{"compound": "tetragonal PdV₈", "space_group": "I4/mmm", "system": "at 1.5 GPa", "method": "PBEsol", "remark": "without LO-TO splitting", "highest-frequency Γ mode without LO–TO splitting [cm-1]": 335}